Simulation summary

crystal, symmetry, system, theory, remark, computed band gap [eV], measured
BaCdTiSe4, P4/nbm, with the lattice vectors of BaZnTiSe4, DD-r²SCANH, -, 2.83, -
Pb3Ge2HgTe6, C2/m, -, HSEsol, -, 0.00, -
C54 titanium digermanide, Fddd, -, HSE06, -, 0.00, "band gap 0 eV (metallic, no gap)"
RbIrS2, P-3m1, with the lattice vectors of KIrS2, AM05, -, 1.32, -
C6N6O3, P63/m, at a pressure of 1 GPa, r²SCAN+D3(BJ), -, 2.47, -
ordered GaP0.8Sb0.2, R3m, -, HSE06, -, 0.59, -
ordered Zr0.5Ti0.5B2, Immm, -, LDA (VWN), -, 0.00, -
SrBi2S4, R-3m, -, HSE06, -, 1.76, -
Pb5Sb2OTe, P4/mmm, -, N12, -, 0.00, -
NaAg4Br5, I4/mmm, with the lattice vectors of NaAg4Cl5, HSE06, -, 2.25, -
SrSnPbTe3, Imm2, -, HSE06, -, 1.36, -
ScPS2Se2, C2, -, WC, -, 0.82, -
yavapaiite-type BaZrP2O8, -, -, HSE06, -, 6.19, -
Ni6InSb, P-6m2, -, PBEsol+SOC, -, 0.00, -
lithium hexafluorotitanate, P-31m, -, LAK, -, 5.13, -
TlCuAgInCl6, R3, -, EV93, -, 1.69, -
strontium dioxide, Immm, uniaxially strained by -1% along [100], GGA-PBEsol, -, 2.01, -
GaAl4PAs4, Imm2, at a pressure of 3 GPa, DD-RSH-CAM, -, 2.26, -
CuSiBiS, R3m, -, LDA, doubtful: the gap is so narrow that the bands may be crossed or inverted, 0.07, -
Ca2MgCd3Sb4, Cm, -, HSE06@PBE, -, 0.92, -
CaIn2SnO6, R3, at a pressure of 6 GPa, HISS, -, 4.74, -
anti-CdI2-type dititanium monoxide, -, uniaxially strained by -1% along [1-100], HISS, -, 0.00, -
Cd2Pb3S2Te3, R3m, -, HSE06, -, 0.68, -
NbPd2, Immm, -, PBEsol+SOC, -, 0.00, -